Simulation summary

HgTl2PbBr4 (space group C2/m, monoclinic)
functional: GGA-PBEsol
harmonic mean of the directional hole effective masses: 0.447 m₀

ordered Sb2S1.5Se1.5, atomically thin sheet, +2% biaxial strain in its plane
functional: r²SCAN
harmonic mean of the directional hole effective masses: 0.429 m₀
energy relative to the unstrained structure: 3.527 meV per atom
average in-plane stress (tensile positive): 0.769 N/m

ZnGaAlS4 (space group I-4, tetragonal), at 0.5 GPa
functional: optB88-vdW
harmonic mean of the directional hole effective masses: 0.533 m₀

Ti3Si4C7 (space group R3m), +2.4% biaxial strain in the (0001) plane
functional: HLE16
harmonic mean of the directional hole effective masses: 2.860 m₀